Calculated properties

PET-OMAD-S (machine-learned potential) run on ordered Si0.5Ge0.5 (P1), substitutional Mg impurity at the Si site (Mg_Si) (site 3 of 6), 1 of 12 replaced finished: substitution energy = 1.7 eV
GGA-PBEsol run on fluorite-type Ga2Au, substitutional Sn impurity at the Ga site (Sn_Ga), 1 of 16 replaced finished: substitution energy = 0.2 eV